## Ge2N2O in Cmc2_1, Au substitutional on Ge (Au_Ge), 1/12 substitution
DFT-PBEsol results
remark: doubtful: it relaxed to a cell whose proportions differ from the given one's by over 8%
net magnetic moment of the simulation cell (spin only): 1 μB
highest spin moment of any atom: 0.249 μB

## Ba2ZnO3 in C2/c, Y substituting for Ba (site 1 of 2), 1 in 8
DFT-HSE06 results
remark: doubtful
net magnetic moment of the simulation cell (spin only): 0.500 μB
highest spin moment of any atom: 0.036 μB

## Mg2SeTe in R-3m, neutral Mg interstitial (Mg_i), 52-atom simulation cell
B1WC results
remark: doubtful: a hybrid seldom loses a moment, so this one has probably kept a false state from its start
net magnetic moment of the simulation cell (spin only): 0.000 μB
highest spin moment of any atom: 0.000 μB

## CaSnO3 in R-3, Ru substituting for Sn, 1 in 8
AM05 results
net magnetic moment of the simulation cell (spin only): 1.999 μB
highest spin moment of any atom: 1.458 μB

## orthorhombic CaVO3 in Pnma, Bi substituting for Ca, 1 in 8
DFT-PBEsol results
remark: doubtful: the cells may be in different spin or electronic states, so their differences needn't come from the stated change
net magnetic moment of the simulation cell (spin only): 0.008 μB

## Na4AgCl5 in C2/m, Te substitutional on Cl (Te_Cl) (site 2 of 3), 1/15 substitution
LAK results
net magnetic moment of the simulation cell (spin only): 1 μB
highest spin moment of any atom: 0.449 μB

## Ag3NO3Se in R3c, Br substituting for Se, 1 in 4
PBEsol+D3(BJ) results
remark: doubtful
net magnetic moment of the simulation cell (spin only): 0.000 μB
highest spin moment of any atom: 0.000 μB

## YCu3Se3 in R-3, Ni substituting for Cu, 1 in 12
DFT-r2SCAN results
net magnetic moment of the simulation cell (spin only): 1 μB
highest spin moment of any atom: 0.861 μB

## CoSb2O6 in P-31m, neutral Co antisite on the Sb site (Co_Sb), 27-atom simulation cell
WC results
remark: not the ground state
net magnetic moment of the simulation cell (spin only): 11 μB
highest spin moment of any atom: 2.698 μB

## KYRuH6 in F-43m, Ba substitutional on K (Ba_K), 1/8 substitution
MS-B86bl results
remark: doubtful: the moment doesn't fit the electron count, so bands are partly filled on this k-mesh
net magnetic moment of the simulation cell (spin only): 0.777 μB
highest spin moment of any atom: 0.046 μB

## Ni2SiO4 in Fd-3m, Cl substituting for O, 1 in 16
r²SCAN+rVV10 results
net magnetic moment of the simulation cell (spin only): 15 μB
highest spin moment of any atom: 1.659 μB

## Cs4AgI3 in Cmmm, Hg substitutional on Ag (Hg_Ag), 1/4 substitution
DFT-r2SCAN results
net magnetic moment of the simulation cell (spin only): 1 μB
highest spin moment of any atom: 0.305 μB

## Cs3RbHg2Sn2 in Pm, neutral Sn monovacancy (V_Sn) (site 1 of 2), 32-atom simulation cell
DFT-HSE06 results
remark: doubtful
net magnetic moment of the simulation cell (spin only): 0.250 μB
highest spin moment of any atom: 0.005 μB

## pyrochlore In2Ge2O7, Cu substitutional on Ge (Cu_Ge), 1/8 substitution
WC results
net magnetic moment of the simulation cell (spin only): 1 μB
highest spin moment of any atom: 0.370 μB

## FrKAg2Te2 in P-3m1, Bi substitutional on Te (Bi_Te), 1/8 substitution
BEEF-vdW results
remark: doubtful: the moment doesn't fit the electron count, so bands are partly filled on this k-mesh
net magnetic moment of the simulation cell (spin only): 0.556 μB
highest spin moment of any atom: 0.114 μB

## SrFe2OSe2 in Pmmn, Ba substitutional on Sr (Ba_Sr), 1/4 substitution
DFT-PBEsol results
remark: not the ground state; doubtful: the moment doesn't fit the electron count, so bands are partly filled on this k-mesh
net magnetic moment of the simulation cell (spin only): 28.62 μB
highest spin moment of any atom: 2.915 μB

## La2FeSnO6 in R-3, neutral Sn monovacancy (V_Sn), 40-atom simulation cell
r²SCAN+rVV10 results
remark: not the ground state
net magnetic moment of the simulation cell (spin only): 20 μB
highest spin moment of any atom: 4.093 μB

## SrMg2H6 in P-31m, Au substitutional on Mg (Au_Mg), 1/6 substitution
AM05 results
net magnetic moment of the simulation cell (spin only): 1 μB
highest spin moment of any atom: 0.219 μB

## HgZn3S4 in Pm, As substitutional on S (As_S) (site 5 of 8), 1/16 substitution
DFT-PBEsol results
remark: doubtful
net magnetic moment of the simulation cell (spin only): 0.333 μB
highest spin moment of any atom: 0.079 μB

## Mg6InAl in P4/mmm, Mn substitutional on Mg (Mn_Mg) (next to 4 In and 8 Mg), 1/24 substitution
DFT-r2SCAN results
remark: doubtful
net magnetic moment of the simulation cell (spin only): 3.416 μB

## Cs2OsO2Cl4 in I4/mmm, S substituting for Cl, 25% S
DFT-r2SCAN results
net magnetic moment of the simulation cell (spin only): 1 μB
highest spin moment of any atom: 0.400 μB

## YAP (YAlO3), Pb substitutional on Al (Pb_Al), 1/8 substitution
TASK results
net magnetic moment of the simulation cell (spin only): 1 μB
highest spin moment of any atom: 0.317 μB

## Sc3ZnN in Imma, neutral Zn antisite on the N site (Zn_N), 30-atom simulation cell
r²SCAN+D3(BJ) results
net magnetic moment of the simulation cell (spin only): 0.941 μB
highest spin moment of any atom: 0.086 μB

## Rb2N3I in P4/mbm, Te substitutional on I (Te_I), 1/8 substitution
r²SCAN+D3(BJ)-ATM results
net magnetic moment of the simulation cell (spin only): 1 μB
highest spin moment of any atom: 0.763 μB